Q: What does HSE06 give for a pair made of the Na interstitial and an Al-on-Si substitution in alpha-quartz SiO2 (charge +1, spin 1/2, about C1 symmetry, nucleus: O with 2 Si at 1.61 to 1.62 Å, 4.97 Å from the atom with the most spin) (remark: HSE06, which gave the structure, may spread the hole too far)?
A: The principal ¹⁷O hyperfine value (smallest in size) is -1.72 MHz, the principal ¹⁷O hyperfine value (middle in size) is -1.89 MHz, the principal ¹⁷O hyperfine value (largest in size) is -7.53 MHz and the core-polarization part of the isotropic ¹⁷O hyperfine coupling is 1.48 MHz.

Task: estimate the HSE06 on r²SCAN+rVV10 geometries result for rock salt Zn0.67Mg0.33O with uncompensated vacancies on 4.17% of the O sites (stress-free, one quasi-random Zn32Mg16O46 cell) (remark: not checked against measurements).
Answer: highest filled level relative to the wurtzite phase's (aligned at the anions) 1.70 eV and lowest empty level relative to the wurtzite phase's (aligned at the anions) 0.38 eV

Task: estimate the HSE06 on r²SCAN+rVV10 geometries result for antipolar orthorhombic (Pbca) Hf0.5Zr0.5O2 with Se on 1.56% of the anion sites (stress-free, one quasi-random Hf16Zr16O63Se cell) (remark: not checked against measurements).
Answer: energy relative to the polar Pca21 phase -9.9 meV per formula unit

Task: estimate the r²SCAN ΔSCF on r²SCAN+rVV10 geometries result for a surface Ru atom (bonded to H, O and 9 Ru, and to Si of the adsorbate; 1.0 Å below the adsorbate-free surface's top heavy atom) beside intact adsorbed SiH2(NEt2)2 on Ru(0001), with a quarter layer of O in hcp hollows (2×2) (coverage 0.57 per nm²) (remark: its lab check passed, but had no case like this; partly dissociated, with a bond stretched by over 18%; at best metastable, as a reacted form is lower; a bond of the surface opens).
Answer: core-level Ru 3d5/2 binding energy (from the Fermi level, calibrated to one measured line) 280.18 eV, core-level Ru 3d5/2 binding-energy shift (relative to the substrate's own line) 0.18 eV, initial-state part of the Ru 3d5/2 shift (relative to the substrate's own line) 0.11 eV and final-state (screening) part of the Ru 3d5/2 shift (relative to the substrate's own line) 0.07 eV

Task: estimate the r²SCAN+rVV10 with spin–orbit coupling result for Ge adsorbed on free-standing single-layer h-BN (remark: such values missed their lab check).
Answer: transition level above valence band (+2/+1) -1.82 eV, transition level relative to the vacuum level (+2/+1) -7.86 eV, transition level above valence band (+1/0) 0.67 eV, transition level relative to the vacuum level (+1/0) -5.37 eV, transition level above valence band (0/-1) 4.40 eV and transition level relative to the vacuum level (0/-1) -1.65 eV

Q: What does r²SCAN on r²SCAN+rVV10 geometries give for a surface Pt atom (bonded to 9 Pt, and to C of the adsorbate; 0.2 Å above the adsorbate-free surface's top heavy atom; one of 3 alike) beside intact adsorbed Mo(CO)6 on Pt(111) (clean surface) (coverage 0.94 per nm²) (remark: at best metastable, as a reacted form is lower)?
A: The Bader charge of Pt (ground state) is -0.03 e and the Bader charge of Pt (with the core hole, counting its charge) is 0.03 e.

Task: estimate the RPBE//rev-vdW-DF2 result for CH2CHCHCH2-precovered Mo(110) (1.8 CH2CHCHCH2 per nm²) with adsorbed C2H5 (1.12 nm² cell) (remark: the same calculation in rev-vdW-DF2 missed its lab check on clean surfaces; the layer has a lower arrangement that the search missed).
Answer: formation energy (against CH4(g) and H2(g)) 1.58 eV and change in adsorption energy from the clean surface (positive if weaker) 0.26 eV

Q: What does r²SCAN + Landauer transport give for Co segregated at the fcc Ir Σ5 (310)[001] symmetric tilt GB (substituting for Ir, 4.28 solute atoms per nm²) (remark: this method missed its lab check on pure metals' clean boundaries; the solute hardly binds there; the solute's site lies off the boundary plane; the functionals differ widely on the added resistance; what a magnetic solute adds depends strongly on the functional; may not be converged)?
A: The specific resistance of one spin channel alone (spin up) is 1.69 fΩ m² and the specific resistance of one spin channel alone (spin down) is 1.70 fΩ m².

Task: estimate the harmonic transition-state theory on optB88-vdW//rev-vdW-DF2 result for TaI2* → TaI* + I* on Al-terminated Al3Ta(110) with 17.2 Al/nm² preadsorbed (1.4 nm² cell) (remark: the same calculation in rev-vdW-DF2 missed its lab check on clean surfaces' barriers; the surface itself rearranges; an adsorbed state may be short-lived).
Answer: log10 of the forward rate constant in s⁻¹ (200 °C) 8.4, log10 of the forward rate constant in s⁻¹ (300 °C) 9.1 and log10 of the forward rate constant in s⁻¹ (400 °C) 9.6

Q: What does HSE06 give for a Ni-on-Zn substitution in MgZnSe2 (space group #115) (an ordered alloy) (remark: this method missed its lab check on levels)?
A: The emission width at 300 K (hole capture at charge -1) is 0.28 eV.

Q: What does ωB97X-D3(BJ) give for the gas-phase ligand exchange MoO2Br2 + GeH4 → MoH(O)2Br + GeH3Br?
A: The Mo-Br distance (reacting bond in the first reactant) is 2.38 Å, the Mo-Br Mayer bond order (reacting bond in the first reactant) is 1.03, the Hirshfeld charge on the Mo in the first reactant is 0.83 e, the Ge-H distance (reacting bond in the second reactant) is 1.53 Å, the Ge-H Mayer bond order (reacting bond in the second reactant) is 0.96 and the Hirshfeld charge on the Ge in the second reactant is 0.24 e.

Task: estimate the r2SCAN result for La on Zr's site in monoclinic ZrO2 (space group P21/c) (net spin 1 μB at charge 0 and 0 μB at charge -1) (remark: the same atoms are lower as another defect; the host also self-traps holes; from an extrapolated curve; such barriers missed their lab check, and real ones can be far lower).
Answer: classical capture barrier from the configuration-coordinate curves (hole capture at charge -1) 0.12 eV and Marcus capture barrier (hole capture at charge -1) 0.17 eV

Task: estimate the G0W0@ωB97X-D3(BJ)//ωB97X-D3(BJ) result for gaseous Mo(allyl)3 (name: tris(allyl)molybdenum) (remark: not checked against measurements).
Answer: binding energy of occupied level 13 (counted from the highest, with levels of like energy grouped) 13.3 eV, binding energy of occupied level 14 (counted from the highest, with levels of like energy grouped) 13.4 eV, binding energy of occupied level 15 (counted from the highest, with levels of like energy grouped) 14.0 eV, binding energy of occupied level 16 (counted from the highest, with levels of like energy grouped) 14.4 eV, binding energy of occupied level 17 (counted from the highest, with levels of like energy grouped) 14.7 eV and binding energy of occupied level 18 (counted from the highest, with levels of like energy grouped) 15.6 eV

Task: estimate the PBEsol result for a lone Au adatom on 3% biaxially compressed Al(111) (remark: the same calculation in r2SCAN+rVV10 missed its lab check on metal adatoms).
Answer: adsorption energy from the free atom (negative if bound) -3.561 eV

Task: estimate the HSE06 result for a regular C-C bond with added S near the interface of SiO2 on the polar faces of 4H-SiC (model 4) (1.1 Å into the 4H-SiC from interface 1, the Si face, (0001), of 4H-SiC against SiO2) (remark: one site in one model; the defect moves or rebonds away from this site).
Answer: net spin moment (charge state 0) 0.00 μB, length of the S atom's shortest bond, to H (charge state 0) 1.330 Å and intrinsic atomic orbital (IAO) charge of the S atom (charge state 0) 0.02 e

Q: What does ωB97M-V//r²SCAN+rVV10 give for the ligand transfer F* + B(OCH3)3 → OCH3* + BF(OCH3)2, which hands OCH3 to a top Zn atom (originally bonded to 4 F and 1 O) on fluorinated wurtzite ZnO(10-10), with 11.9 F per nm² (1.34 nm² cell) (remark: r2SCAN+rVV10 missed its lab check on barriers; a higher saddle may lie on the way; a lower path may exist; the saddle covers only a later part of the step; the surface is metastable, as it has a lower form)?
A: The transition-state energy (relative to the separated reactants) is -0.61 eV.